{"compound": "clean Cu(111) surface", "system": "reaction HfCp(NMe2)3 → C11H22HfN3* + H* (by C-H scission; HfCp(NMe2)3 = (cyclopentadienyl)tris(dimethylamido)hafnium) at a full inhibitor layer of acetylacetone (enol) (bound by Hacac → C5H7O2* + ½ H2; 2.7 per nm²), 1.48 nm² surface unit cell, gas-phase pressure of 10 Pa", "method": "transition-state theory on rev-vdW-DF2//r2SCAN+rVV10", "remark": "not checked against measurements; the inhibitors move aside, over an unknown barrier; with estimated vibrations", "Arrhenius parameter Ea for the rate constant from the adsorbed state at 250 °C [eV]": 1.25, "log10 of the first-order rate constant for reaction of the adsorbed species, in s⁻¹, at 250 °C": 0.7, "lg of the reactive collision probability at the surface at 250 °C": -13.5}